Calculated properties

[transition-state theory on rev-vdW-DF2//r²SCAN+rVV10] a-Al2O3 slab with 7.2 surface OH per nm², reaction [C4H12NSi]* + Mo(cht)(CO)3 → [C4H12NSi]Mo(cht)(CO)2* + CO (Mo(cht)(CO)3 = tricarbonyl(cycloheptatriene)molybdenum) at a full inhibitor layer of bis(dimethylamino)dimethylsilane (bound by SiMe2(NMe2)2 + H* → SiC4H12N* + C2H7N; 1.8 per nm²), less one molecule per cell,, 1.11 nm² slab cell, gas phase at 10 Pa (remark: not checked against measurements; from a constrained structure, not a true saddle; one patch of a glass that a learned potential made; the constraint may raise the top; the slab has a lower form; with estimated vibrations): common logarithm of the net per-site reaction rate in s⁻¹ at 150 °C, competition from other reactions ignored = -13.8, common logarithm of the net per-site reaction rate in s⁻¹ at 250 °C, competition from other reactions ignored = -11.6, common logarithm of the net per-site reaction rate in s⁻¹ at 350 °C, competition from other reactions ignored = -10.1
[transition-state theory on r²SCAN+rVV10] methylated amorphous SiO2 (a model of SiOCH), with 2.8 Si-CH3 and 1.4 OH per nm², reaction O-H* + Ta(NMe2)5 → O-Ta(NMe2)4* + HNMe2 (Ta(NMe2)5 = pentakis(dimethylamido)tantalum) at a full inhibitor layer of bis(dimethylamino)dimethylsilane (bound by SiMe2(NMe2)2 + H* → SiC4H12N* + C2H7N; 0.7 per nm²), 1.45 nm² cell, gas at 10 Pa (remark: not checked against measurements; from a constrained structure, not a true saddle; one patch of a glass that a learned potential made; the slab may have a lower form; with estimated vibrations): common logarithm of the net per-site reaction rate in s⁻¹ at 150 °C, competition from other reactions ignored = -6.2, common logarithm of the net per-site reaction rate in s⁻¹ at 250 °C, competition from other reactions ignored = -5.4, common logarithm of the net per-site reaction rate in s⁻¹ at 350 °C, competition from other reactions ignored = -4.8
[transition-state theory on ωB97M-V//r²SCAN+rVV10] a-Ta2O5 slab with 4.7 surface OH per nm², reaction O-H* + Mo(NtBu)2(NMe2)2 → O-Mo(NtBu)2(NMe2)* + HNMe2 (Mo(NtBu)2(NMe2)2 = bis(tert-butylimido)bis(dimethylamido)molybdenum), 1.27 nm² slab cell, gas phase at 10 Pa (remark: r2SCAN+rVV10 missed its lab check on sticking probabilities; a lower, reacted state exists; an upper limit; crowded by its periodic images; no saddle was found; one patch of a glass that a learned potential made; the slab has a lower form): common logarithm of the net per-site reaction rate in s⁻¹ at 150 °C, competition from other reactions ignored = 4.2, common logarithm of the net per-site reaction rate in s⁻¹ at 250 °C, competition from other reactions ignored = 4.1, common logarithm of the net per-site reaction rate in s⁻¹ at 350 °C, competition from other reactions ignored = 4.1, common logarithm of the net per-site reaction rate in s⁻¹ at 450 °C, competition from other reactions ignored = 4.0
[transition-state theory on rev-vdW-DF2//r²SCAN+rVV10] bare (0001) face of ruthenium, reaction Ru(EtCp)2 → C14H17Ru* + H* (by C-H scission; Ru(EtCp)2 = bis(ethylcyclopentadienyl)ruthenium) at a full inhibitor layer of benzotriazole (bound by benzotriazole → C6H5N3*; 1.9 per nm²), less one molecule per cell,, 1.57 nm² slab cell, gas phase at 10 Pa (remark: not checked against measurements; with estimated vibrations): common logarithm of the net per-site reaction rate in s⁻¹ at 150 °C, competition from other reactions ignored = 4.2, common logarithm of the net per-site reaction rate in s⁻¹ at 250 °C, competition from other reactions ignored = 4.1, common logarithm of the net per-site reaction rate in s⁻¹ at 350 °C, competition from other reactions ignored = 4.1
[transition-state theory on rev-vdW-DF2//r²SCAN+rVV10] bare (110) face of tungsten, reaction Mo(NtBu)2(NMe2)2 → Mo(NtBu)2(NMe2)* + NMe2* (Mo(NtBu)2(NMe2)2 = bis(tert-butylimido)bis(dimethylamido)molybdenum) at a full inhibitor layer of acetylacetone (enol) (bound by Hacac → C5H7O2* + ½ H2; 2.7 per nm²), 1.48 nm² slab cell, gas phase at 10 Pa (remark: not checked against measurements; from a constrained structure, not a true saddle; the final products' energy is unknown; with estimated vibrations): common logarithm of the net per-site reaction rate in s⁻¹ at 150 °C, competition from other reactions ignored = -48.9, common logarithm of the net per-site reaction rate in s⁻¹ at 250 °C, competition from other reactions ignored = -40.8, common logarithm of the net per-site reaction rate in s⁻¹ at 350 °C, competition from other reactions ignored = -35.3
[transition-state theory on rev-vdW-DF2//r²SCAN+rVV10] (0001) face of 4H-SiC with a single OH on every outermost silicon, reaction O-H* + Hf(NMe2)4 → O-Hf(NMe2)3* + HNMe2 (with further changes of bonds; Hf(NMe2)4 = tetrakis(dimethylamido)hafnium), 0.98 nm² slab cell, gas phase at 10 Pa (remark: this method missed its lab check on sticking probabilities; includes a surface proton's move; no saddle was found; on the hexagonally stacked one of this polytype's two terraces; other bonds change too): common logarithm of the net per-site reaction rate in s⁻¹ at 150 °C, competition from other reactions ignored = 3.0, common logarithm of the net per-site reaction rate in s⁻¹ at 250 °C, competition from other reactions ignored = 1.0, common logarithm of the net per-site reaction rate in s⁻¹ at 350 °C, competition from other reactions ignored = -0.3, common logarithm of the net per-site reaction rate in s⁻¹ at 450 °C, competition from other reactions ignored = -1.3
[transition-state theory on r²SCAN+rVV10] bare (110) face of molybdenum, reaction Mo(cht)(CO)3 → Mo(cht)(CO)2* + CO* (Mo(cht)(CO)3 = tricarbonyl(cycloheptatriene)molybdenum) at a full inhibitor layer of acetylacetone (enol) (bound by Hacac → C5H7O2* + ½ H2; 3.3 per nm²), less one molecule per cell,, 1.54 nm² slab cell, gas phase at 10 Pa (remark: not checked against measurements; a higher saddle may lie on the way; a spectator ligand has slipped on or left its metal; no saddle was found; the product can fall back, so it assumes a further step that takes 1 s; the products lie above the transition state; with estimated vibrations): common logarithm of the net per-site reaction rate in s⁻¹ at 150 °C, competition from other reactions ignored = -4.9, common logarithm of the net per-site reaction rate in s⁻¹ at 250 °C, competition from other reactions ignored = -4.5, common logarithm of the net per-site reaction rate in s⁻¹ at 350 °C, competition from other reactions ignored = -6.3
[transition-state theory on optB88-vdW//r²SCAN+rVV10] a-HfO2 slab with 6.7 surface OH per nm², reaction MoO2Cl2 → MoO2Cl* + Cl* at a full inhibitor layer of butanethiol (bound by BuSH + OH* → C4H9S* + H2O; 3.3 per nm²), 1.19 nm² slab cell, gas phase at 10 Pa (remark: not checked against measurements; from a constrained structure, not a true saddle; one patch of a glass that a learned potential made; the product can fall back, so it assumes a further step that takes 1 s; with estimated vibrations): common logarithm of the net per-site reaction rate in s⁻¹ at 250 °C, competition from other reactions ignored = -7.7, common logarithm of the net per-site reaction rate in s⁻¹ at 400 °C, competition from other reactions ignored = -9.1, common logarithm of the net per-site reaction rate in s⁻¹ at 550 °C, competition from other reactions ignored = -9.9